bare (0001)-oriented β-Si3N4 surface, surface Si atom (bonded to H and 3 N; 0.2 Å below the adsorbate-free surface's top heavy atom) beside reacted EtSH (split into C2H5S (on N and Si) and H (on Si)), coverage 0.67 per nm² / r2SCAN ΔSCF on r2SCAN+rVV10 geometries (remark: its lab check passed, but had no case like this; the surface is metastable, as it has a lower form; other products may be lower) / Si 2p3/2 BE (vs. E_vac of the adsorbate-free surface, one-point calibration to experiment) 107.31 eV / ΔEB(Si 2p3/2) relative to the substrate line 0.50 eV / ΔBE_initial(Si 2p3/2) vs. substrate peak 0.40 eV / final-state contribution to the Si 2p3/2 core-level shift relative to the substrate peak 0.10 eV
Ag2BaGe2 (I4/mmm), r2SCAN structure / r2SCAN with spin–orbit coupling / vF (Fermi-surface average) 8.34 ×10⁵ m/s
CoSi2 (Fm-3m), freestanding (111) thin film (t = 0.82 nm), 8 atomic layers, both faces Si-terminated and cut 1.53 Å above the next Si layer, 300 K, current along [10-1], by projection on atomic spheres / r²SCAN / relative contribution of atomic layer 1 from the top (silicon) to the ballistic conductance 7.1 % / relative contribution of atomic layer 2 from the top (silicon) to the ballistic conductance 5.5 % / relative contribution of atomic layer 3 from the top (cobalt) to the ballistic conductance 34.7 % / relative contribution of atomic layer 4 from the top (silicon) to the ballistic conductance 2.7 %
a free-standing (0001) film of 2 cation layers cut from wurtzite (P63mc) ZnO, 2×2 cell, with 1 × (O²⁻ added on the positive face and O²⁻ taken off on the negative face) per 36 Å² cell, faces named by its polarization as cut / r2SCAN+rVV10 (remark: not checked against measurements; the film left that phase as it relaxed, and what it became depends on the search; the phase may yet survive in DFT) / interlayer separation Δz between cation planes 1 and 2 (plane 1 at the positive polar surface) 2.392 angstrom
surface reaction CHNH_ads → CH_ads + NH_ads over Ru(10-15) / optB88-vdW//rev-vdW-DF2 (remark: not checked against measurements) / ΔE of reaction with adsorbates at infinite separation -0.55 eV
free pair of neutral strontium and bismuth atoms, lowest electronic state found, classical scattering by the repulsive part of the potential, Bi striking Sr at rest, by laboratory energy / scalar-relativistic r2SCAN (remark: not checked against measurements) / cross-section for nuclear stopping at an energy of 339 eV 842 eV Å² / cross-section for nuclear stopping at an energy of 1016 eV 1570 eV Å² / cross-section for nuclear stopping at an energy of 3385 eV 2920 eV Å² / cross-section for nuclear stopping at an energy of 10155 eV 4780 eV Å²
the reaction BN* → B* + N* on Co/Si-terminated CoSi(100) / rev-vdW-DF2 (remark: the saddle has no imaginary mode on a rigid slab) / transition-state B–N bond length for the bond being broken 2.30 angstrom / net atomic Bader charges summed over the adsorbate in the transition state -2.01 e / change in forward activation energy on including zero-point energy -0.04 eV
BCl3/a-Al2O3 with 7.2 surface OH groups per nm², coverage 0.90 per nm², intact / r2SCAN+rVV10 (remark: one small patch, and a learned potential made the glass; the surface is metastable, as it has a lower form; a bond of the surface opens) / energy cost of deforming the surface to its adsorbed geometry 0.46 eV / adsorbate preparation energy 1.47 eV / interaction term of the adsorption energy, with adsorbate and surface in their deformed geometries -3.80 eV / non-local dispersion part of the adsorption energy -0.35 eV / zero-point vibrational energy difference upon adsorption 0.03 eV / highest harmonic vibrational frequency of the adsorbate 893 1/cm
gaseous GaCl2(AsH3), name: (arsine)dichlorogallium / binary-encounter-Bethe (BEB) theory on Hartree-Fock orbitals with an ωB97M-V threshold (remark: not checked against measurements) / total electron ionization cross section at 10 eV 0.275 Å² / total electron ionization cross section at 12 eV 0.639 Å² / total electron ionization cross section at 15 eV 2.46 Å² / total electron ionization cross section at 20 eV 6.04 Å² / total electron ionization cross section at 30 eV 10.5 Å² / total electron ionization cross section at 50 eV 13.7 Å²
asymmetric 33.6° grain boundary (-2 -13 5)/(-3 -3 2) (Σ33) in bcc Mo / GGA-PBEsol (remark: not checked against measurements) / GBE 2.02 J m-2
BN (F-43m), C_{B}, in its lowest form at each charge / DD-r2SCAN (remark: not checked against measurements) / relaxation volume ΔV_rel of the -1 charge state, Fermi energy at the valence band edge 3.5 Å^3 / relaxation volume at charge -1, Fermi level at the bottom of the conduction band 2.9 Å^3 / lowest (most negative or least positive) strain derivative of the formation energy among defect orientations, (001) biaxial tension, charge state -1, Fermi level at the valence band maximum -173 meV/% / max. slope of formation energy vs. (001) biaxial tensile strain across orientational variants of the defect, q = -1, EF = VBM -79 meV/% / strain derivative of the defect formation energy for uniaxial stress along [110] (tensile strain positive), charge state -1, EF at the VBM, minimum over defect orientations -135 meV/% / strain coefficient of the formation energy (tension positive) for uniaxial loading along [110] with free lateral relaxation, most positive over orientations, charge -1, Fermi level at EV 34 meV/%
bare TiC(100) surface, MoF6 adsorbed, 1.21 nm² cell / RPBE//r2SCAN+rVV10 (remark: not checked against measurements) / molecular ΔE_ads (negative for binding) -0.84 eV
the gas-phase ion-pair formation e⁻ + SeO2(OH)2 → SeO(OH)2⁺ + O⁻ + e⁻ / r2SCAN-D4//ωB97X-D3(BJ) (remark: not checked against measurements) / thermochemical threshold at 0 K 11.51 eV
gas-phase dissociative ionization e⁻ + ScCl2(NEtMe) → ScCl(NEtMe) + Cl⁺ + 2 e⁻ / ωB97M-V//ωB97X-D3(BJ) (remark: not checked against measurements) / thermochemical threshold at 0 K 18.30 eV
amorphous 4:2:3 indium-gallium-zinc oxide, In atom (bonded to 6 O; to 5 O without the defect; 3.93 Å from the defect) at an O vacancy holding one H (charge -1; as H on metal; the missing O was bonded to 1 In, 1 Ga and 1 Zn; nearest metals Zn at 1.8 Å, In at 1.8 Å, In at 2.8 Å, In at 2.9 Å and Ga at 3.1 Å) / HSE06 on r2SCAN geometries (remark: such values missed their lab check, which had only other elements; a learned potential made the glass; metals trap two of the electrons, and in HSE06 such forms are almost never as stable as charge +1) / nuclear quadrupole interaction constant C_Q(¹¹⁵In) -140 MHz
substitutional W at the Ta site 1.2 Å below the Si-terminated TaSi2(10-12) surface / r2SCAN+rVV10 on rescaled rev-vdW-DF2 geometries (remark: the same calculation in rev-vdW-DF2 missed its lab check on pure metals) / ΔE_sub (W from W(s), Ta to Ta(s)) 0.64 eV / impurity segregation energy, E(this site) − E(same site type 4.2 Å deep) -0.01 eV
rhodium vacancy at the aluminum-terminated (210) face of RhAl in the CsCl structure, ideal cut, lowest-energy termination / r2SCAN + transition-state theory with r2SCAN vibrations (remark: this method missed its lab check on pure metals' adatoms) / log10 of the defect diffusion coefficient along [001] in cm²/s at 300 °C -19.1 / base-10 logarithm of the surface mass-transport coefficient δD in cm³ s⁻¹ in the [001] direction at 100 °C, stoichiometric material -49.1 / base-10 logarithm of the surface mass-transport coefficient δD in cm³ s⁻¹ in the [001] direction at 300 °C, stoichiometric material -35.1 / base-10 logarithm of the surface mass-transport coefficient δD in cm³ s⁻¹ in the [001] direction at 400 °C, stoichiometric material -31.2
In on S's site in free-standing monolayer 2H-WS2 / r2SCAN+rVV10 (remark: a lower bound, as the guest's own compounds aren't counted; not checked against measurements) / defect formation energy in the neutral charge state, W-rich limit, elemental solid In reference 2.15 eV / defect formation energy in the neutral charge state, S-rich limit, elemental solid In reference 3.42 eV
Al3Sc (Pm-3m), P trapped at a vacancy of Sc, P next to 8 Al and 1 Sc, including the vacancy's formation, P taken from P2 gas, removed Sc referred to the pure element / r²SCAN (remark: not checked against measurements) / solution energy without ZPE correction 2.07 eV / dissolution energy including zero-point vibrational energy 2.09 eV
gas-phase reaction TiCp2Cl2 + H2 → TiCpHCl2 + CpH / transition-state theory on CCSD(T)//PBE0-D3(BJ) (remark: not checked against measurements) / lg(k′/s⁻¹) at 200 °C and 100 Pa coreactant partial pressure, pseudo-first-order -17.4 / lg(k′/s⁻¹) at 300 °C and 100 Pa coreactant partial pressure, pseudo-first-order -13.6 / lg(k′/s⁻¹) at 400 °C and 100 Pa coreactant partial pressure, pseudo-first-order -11.0
2H-MoS2, C_{S}–C_{S}, 2H polytype, at the measured lattice, charge -2, atom: Mo with 2 C at 2.03 Å and 4 S at 2.39 Å, 2.0 Å from the defect / r2SCAN ΔSCF (remark: such values missed their lab check, which had only other elements) / Mo 3d core-level shift relative to the perfect crystal -1.22 eV / Mo 3d initial-state CLS vs. defect-free bulk -1.28 eV / screening contribution to the Mo 3d binding-energy shift with respect to the pristine crystal 0.06 eV
monoclinic HfO2, Se_{O}, on the O site with 4 Hf neighbours at a mean 2.20 Å, net spin 1 μB at charge +5 and 0 μB at charge +4 / DD-r2SCAN (remark: it has rearranged away from the named sites; one charge is never the lowest (negative U); an unsure charge correction) / mass-weighted lattice relaxation ΔQ between the +5 and +4 charge states 2.66 amu^½ Å / maximum displacement of any atom between the q = +5 and q = +4 geometries 0.12 angstrom
Mo_Si in free-standing monolayer MoSi2N4 / HSE (remark: not checked against measurements) / formation energy when neutral (from bcc Mo and diamond-structure Si) 4.53 eV
one vanadium adatom on free-standing graphene bearing a Stone-Wales defect / r2SCAN+rVV10 (remark: not checked against measurements; assumes that the spin changes freely) / penetration barrier through the sheet from the landing site 2.86 eV